Simulation summary

## Ti4V3 (010) surface in P2_1/m
r²SCAN results
surface energy γ: 2.06 J/m2